DFT results

r2SCAN+rVV10 predicts that amorphous As42Ge13Te25Se20 (remark: a learned potential made the glass) has a specific heat capacity in the harmonic approximation at 500 K of 0.277 J g⁻¹ K⁻¹ and a specific heat capacity in the harmonic approximation at 600 K of 0.278 J g⁻¹ K⁻¹.
r2SCAN+rVV10 gives a-In₂O₃-SnO₂-ZrO₂ (molar ratio 30.7:39.2:30.1) (remark: a learned potential made the glass) a specific heat capacity in the harmonic approximation at 500 K of 0.448 J g⁻¹ K⁻¹ and a specific heat capacity in the harmonic approximation at 600 K of 0.462 J g⁻¹ K⁻¹.
r2SCAN+rVV10 gives amorphous Al36Na31Si17Zr16 oxide (remark: a learned potential made the glass) a specific heat capacity in the harmonic approximation at 100 K of 0.289 J g⁻¹ K⁻¹, a specific heat capacity in the harmonic approximation at 150 K of 0.434 J g⁻¹ K⁻¹, a specific heat capacity in the harmonic approximation at 200 K of 0.549 J g⁻¹ K⁻¹, a specific heat capacity in the harmonic approximation at 250 K of 0.638 J g⁻¹ K⁻¹, a specific heat capacity in the harmonic approximation at 300 K of 0.709 J g⁻¹ K⁻¹ and a specific heat capacity in the harmonic approximation at 400 K of 0.806 J g⁻¹ K⁻¹.
r2SCAN+rVV10 gives amorphous Si80B20 oxynitride with 50% N (remark: a learned potential made the glass) a specific heat capacity in the harmonic approximation at 100 K of 0.207 J g⁻¹ K⁻¹, a specific heat capacity in the harmonic approximation at 150 K of 0.362 J g⁻¹ K⁻¹, a specific heat capacity in the harmonic approximation at 200 K of 0.503 J g⁻¹ K⁻¹, a specific heat capacity in the harmonic approximation at 250 K of 0.626 J g⁻¹ K⁻¹, a specific heat capacity in the harmonic approximation at 300 K of 0.732 J g⁻¹ K⁻¹ and a specific heat capacity in the harmonic approximation at 400 K of 0.894 J g⁻¹ K⁻¹.
r2SCAN+rVV10 predicts that a-Bi₂O₃-Ta₂O₅ (molar ratio 61:39) (remark: a learned potential made the glass) has a specific heat capacity in the harmonic approximation at 500 K of 0.287 J g⁻¹ K⁻¹ and a specific heat capacity in the harmonic approximation at 600 K of 0.295 J g⁻¹ K⁻¹.
r2SCAN+rVV10 gives a-SiO₂-SrO (molar ratio 89:11) (remark: a learned potential made the glass) a specific heat capacity in the harmonic approximation at 500 K of 0.879 J g⁻¹ K⁻¹ and a specific heat capacity in the harmonic approximation at 600 K of 0.935 J g⁻¹ K⁻¹.
r2SCAN+rVV10 predicts that a-HfO₂-WO₃ (molar ratio 78:22) (remark: a learned potential made the glass) has a specific heat capacity in the harmonic approximation at 500 K of 0.330 J g⁻¹ K⁻¹ and a specific heat capacity in the harmonic approximation at 600 K of 0.342 J g⁻¹ K⁻¹.
DFT-r2SCAN predicts that Fe₅₃Co₃₄Zr₁₃ metallic glass (remark: a learned potential made the glass; some cells are partly ordered) has a specific heat capacity in the harmonic approximation at 100 K of 0.233 J g⁻¹ K⁻¹, a specific heat capacity in the harmonic approximation at 150 K of 0.308 J g⁻¹ K⁻¹, a specific heat capacity in the harmonic approximation at 200 K of 0.345 J g⁻¹ K⁻¹, a specific heat capacity in the harmonic approximation at 250 K of 0.365 J g⁻¹ K⁻¹, a specific heat capacity in the harmonic approximation at 300 K of 0.376 J g⁻¹ K⁻¹ and a specific heat capacity in the harmonic approximation at 400 K of 0.389 J g⁻¹ K⁻¹.
r2SCAN+rVV10 gives a-Se₄₄As₃₁Ge₂₅ (remark: a learned potential made the glass) a specific heat capacity in the harmonic approximation at 100 K of 0.219 J g⁻¹ K⁻¹, a specific heat capacity in the harmonic approximation at 150 K of 0.266 J g⁻¹ K⁻¹, a specific heat capacity in the harmonic approximation at 200 K of 0.289 J g⁻¹ K⁻¹, a specific heat capacity in the harmonic approximation at 250 K of 0.302 J g⁻¹ K⁻¹, a specific heat capacity in the harmonic approximation at 300 K of 0.309 J g⁻¹ K⁻¹ and a specific heat capacity in the harmonic approximation at 400 K of 0.317 J g⁻¹ K⁻¹.
r2SCAN+rVV10 gives amorphous Y54Hf46 oxide (remark: a learned potential made the glass) a specific heat capacity in the harmonic approximation at 500 K of 0.392 J g⁻¹ K⁻¹ and a specific heat capacity in the harmonic approximation at 600 K of 0.403 J g⁻¹ K⁻¹.
r2SCAN+rVV10 gives a-ZrO₂-SiO₂-Y₂O₃ (molar ratio 50:33.7:16.3) (remark: a learned potential made the glass) a specific heat capacity in the harmonic approximation at 500 K of 0.605 J g⁻¹ K⁻¹ and a specific heat capacity in the harmonic approximation at 600 K of 0.629 J g⁻¹ K⁻¹.
r2SCAN+rVV10 predicts that a-Si₀.₉₄La₀.₀₆O₁.₀₉N₀.₅₉ (remark: a learned potential made the glass) has a specific heat capacity in the harmonic approximation at 100 K of 0.209 J g⁻¹ K⁻¹, a specific heat capacity in the harmonic approximation at 150 K of 0.345 J g⁻¹ K⁻¹, a specific heat capacity in the harmonic approximation at 200 K of 0.464 J g⁻¹ K⁻¹, a specific heat capacity in the harmonic approximation at 250 K of 0.566 J g⁻¹ K⁻¹, a specific heat capacity in the harmonic approximation at 300 K of 0.652 J g⁻¹ K⁻¹ and a specific heat capacity in the harmonic approximation at 400 K of 0.782 J g⁻¹ K⁻¹.